Calculated properties

| Crystal | Space group | Method | Remark | Enthalpy of formation [eV per atom] |
|---|---|---|---|---|
| C3ClN | P21/m | rVV10 | - | 0.51 |
| La4Al3GaO12 | P-1 | DFT-HSE06 | - | -3.28 |
| ordered Sr1.5Ca0.5Zn | P4/mmm | SevenNet-0 (machine-learned potential) | - | -0.13 |
| Fe2InPb | Imm2 | r2SCAN+rVV10 | doubtful: it includes the strain energy of another functional's geometry | 0.17 |
| Cd3HgS3Te | P3m1 | PET-OMAD-S (machine-learned potential) | - | -0.43 |
| SrTiF6 | R-3m | DFT-PBEsol | - | -3.64 |
| TiNi2Pb | Fm-3m | DFT-HSE06 | - | -0.23 |
| K3RbCu2Sb2 | Pm | MACE-MPA-0 (machine-learned potential) | - | -0.31 |
| Ba2LiCu | P4/mmm | PET-MAD-S 1.6 (machine-learned potential) | - | 0.04 |
| Nb4W3Mo2 | P-3m1 | PET-OMAD-S (machine-learned potential) | - | -0.08 |
| In3Al2NP4 | R3m | DFT-r2SCAN | - | -0.43 |
| KLi2P | Fm-3m | optPBE-vdW | - | -0.47 |
| Zr4HfRu | P4/mmm | DFT-PBEsol | - | -0.19 |
| Co4As2P2SeS3 | P1 | DFT-HSE06 | - | -0.51 |
| Ti3AuRh2 | P4/mmm | DFT (LDA) | doubtful: it includes the strain energy of another functional's geometry | -0.62 |
| Pb2Sn2HgS5 | Cm | PET-MAD-S 1.6 (machine-learned potential) | - | -0.50 |
| Ta2ZrSi3C6 | P3m1 | MACE-MPA-0 (machine-learned potential) | - | -0.02 |
| GaAlAsN | P3m1 | DFT-PBEsol | - | -0.28 |
| RuPtRhAl3 | Amm2 | DFT-HSE06 | - | -0.92 |
| AgNb3O8 | C2/c | DFT-r2SCAN | - | -2.56 |
| Ba2AuP | R3m | DFT-PBEsol | - | -0.82 |
| BaAl2Sn3 | P6/mmm | DFT-HSE06 | doubtful: it includes the strain energy of another functional's geometry | -0.12 |
| LiCd2InS4 | I-42m | DFT-HSE06 | - | -0.93 |
| Ti6GaSb | Pm-3 | DFT (LDA) | - | -0.40 |
| Ca2Ge2PAs3 | C2 | PET-OMAD-S (machine-learned potential) | - | -0.49 |
| Ti3TaNb2W3Al3 | Cmm2 | PET-OMAD-S (machine-learned potential) | - | -0.22 |
| ordered Zr0.5Ti0.5Si | Pmn2_1 | PET-MAD-S 1.6 (machine-learned potential) | - | -0.88 |
| Mg2ZnS3 | P6_3/mcm | DFT-PBEsol | - | -1.20 |
| Hf2SnSe6 | R-3 | r2SCAN+D3(BJ) | - | -1.13 |
| TiPtAg | P4/nmm | SG4 | - | -0.53 |
| Ga4AlSb5 | Imm2 | DFT-r2SCAN | - | -0.24 |
| SrPAs | Cmcm | PET-OMat-S (machine-learned potential) | - | -0.56 |